Simulation summary

O12ScSr4V3 in I4/mmm by r²SCAN+U -> Sr-site Vzz 1.25 ×10²¹ V/m², (Vxx − Vyy)/Vzz at the Sr site 0.86, modulus of the strontium nuclear quadrupole coupling e²Qq/h 9.25 MHz, highest-frequency Sr NQR line 1.45 MHz, Sc-site Vzz 0.20 ×10²¹ V/m², (Vxx − Vyy)/Vzz at the Sc site 0.00
InIr2SiSr2 in P4mm by r2SCAN meta-GGA -> In-site Vzz -5.89 ×10²¹ V/m², (Vxx − Vyy)/Vzz at the In site 0.00, modulus of the indium nuclear quadrupole coupling e²Qq/h 110 MHz, highest-frequency In NQR line 18.3 MHz, Si-site Vzz 1.58 ×10²¹ V/m², (Vxx − Vyy)/Vzz at the Si site 0.00
LaAg3 in Pmmn by r2SCAN meta-GGA -> La-site Vzz -2.67 ×10²¹ V/m², (Vxx − Vyy)/Vzz at the La site 0.20, modulus of the lanthanum nuclear quadrupole coupling e²Qq/h 13.3 MHz, highest-frequency La NQR line 2.83 MHz
Tl3PbBr5 in P212121 by r²SCAN+rVV10 -> Pb-site Vzz -9.31 ×10²¹ V/m², (Vxx − Vyy)/Vzz at the Pb site 0.35